With r2SCAN meta-GGA, we obtain for an O atom (bonded to 2 Ga and 1 Zn at 1.81 to 2.08 Å) in amorphous GaZnO_x (Ga/Zn = 2/1) (quenched structure 3, no defects) (remark: such values missed their lab check; a learned potential made the glass) a quadrupole coupling C_Q of ¹⁷O of 3.28 MHz and a field-gradient asymmetry η of 0.72. Calculations on CH2C(O)CHC(CH)O(ads) → CHC(O)CHC(CH)O(ads) + H(ads) on the Ir(100) surface with harmonic transition-state theory on r2SCAN+rVV10//rev-vdW-DF2 (remark: the same calculation in rev-vdW-DF2 missed its lab check on barriers) yield a log10 of the forward rate constant in s⁻¹ (200 °C) of 8.1, a log10 of the forward rate constant in s⁻¹ (300 °C) of 9.0, a log10 of the forward rate constant in s⁻¹ (400 °C) of 9.6 and a log10 of the backward rate constant in s⁻¹ (300 °C, per site at unit coverages) of 6.4. With RPBE//rev-vdW-DF2, we obtain for the reaction CHCHC* → CHC* + CH* on Si-terminated HfSi(210) (axes b < c < a) an activation barrier from the adsorbed reactant of 1.62 eV. Calculations on gold substituting for cadmium in zinc-blende cadmium monosulfide with DD-RSH-CAM (remark: a further charge may be stable; this method missed its lab check) yield a highest stable charge of 2 e and a lowest stable charge of -1 e. Calculations on the reaction F* + H* → HF(g) (recombinative desorption) at facing atoms of two dimer rows (Ge-F and Sn-H) on otherwise clean Ge(001)-(2×1) surface (2.56 nm² surface cell) with r2SCAN+rVV10 yield a zero-point correction to the activation barrier of -0.08 eV and a zero-point correction to the reaction energy (to the separated products) of 0.02 eV. Calculations on the reaction Rh(hfac)(CO)2* → Rh(CO)2* + hfac* on Rh(211) precovered with 5.6 CO per nm² (1.78 nm² cell, hfac: hexafluoroacetylacetonate) with RPBE//rev-vdW-DF2 (remark: the barrier may be too high, as the path starts above the reactants' lowest state; DFT didn't follow the whole path) yield an energy of the transition state relative to the gas-phase reactant of 2.59 eV. With r2SCAN+rVV10, we obtain for the band of the bend of OH bonded to Si (mixed with the Si-O stretch of OH bonded to Si; the 2nd highest in wavenumber of 3 such; one mode per cell) at the reacting site before the step O-H* + (O)2Hf(NEtMe)2* → (O)3Hf(NEtMe)* + HNEtMe (earlier: Hf(NEtMe)4 binds at O-H and loses NEtMe as HNEtMe, then the grafted group loses NEtMe as HNEtMe to another O-H) on amorphous SiO2 with 4.1 OH per nm² (1.5 nm² cell) (remark: not checked against measurements; one small patch, and a learned potential made the glass) an infrared intensity (per cell, field normal to the surface) of 1.3 km/mol. Calculations on the reactant complex of the gas-phase abstraction Ru(EtCp)2 + F → Ru(cyclo[C(CH2CH2)CHCHCHCH])(EtCp) + HF (doublet) with ωB97M-V//ωB97X-D3(BJ) (remark: not checked against measurements) yield an enthalpy at 298 K relative to the separated reactants of -164.8 kJ/mol.